{"formula": "aluminum nitride", "case": "pair made of Zr replacing Al and S replacing N, charge -1, spin 1/2, about C1 symmetry, nucleus: S with 3 Al at 2.18 to 2.19 Å and 1 Zr at 2.42 Å, part of the defect, 2.42 Å from the atom with the most spin", "xc": "DD-PBE0 on HSE06 geometries", "remark": "the ground state is unsure", "quadrupole coupling eQVzz/h of ³³S [MHz]": 3.91, "net spin on the atom (in its Voronoi cell) [electrons]": 0.062}